Crystal	Space group	Functional	Result
Na2PbCuBr6	Fm-3m	PET-OMat-S (machine-learned potential)	lowest optical phonon at the zone centre (negative if imaginary) -77.90 cm⁻¹
TaGe2	I4/mmm	DFT (LDA)	density of states within about 0.2 eV of the Fermi level 0.270 states/eV per atom; mean Fermi velocity 7.907 10⁵ m/s